| formula | symmetry | system | functional | distance from Re to its nearest atom (in the bulk) [Å] | Löwdin charge of Re (in the bulk) [e] |
|---|---|---|---|---|---|
| niobium metal | Im-3m, #229 | rhenium replacing niobium at the pure screw (1/2)⟨111⟩ dislocation, b = 1/2⟨111⟩, ξ ∥ ⟨111⟩, defect repeated periodically every 8.5 Å along the line | DFT-PBEsol | 2.78 | 0.16 |
| elemental silver | Fm-3m, #225 | substitutional Re on the Ag site at the 1/2⟨110⟩ edge dislocation, dislocation with b = 1/2⟨110⟩ lying along ⟨112⟩ in the (111) slip plane, defect–image distance 9.9 Å along the line | DFT-PBEsol | 2.83 | -0.42 |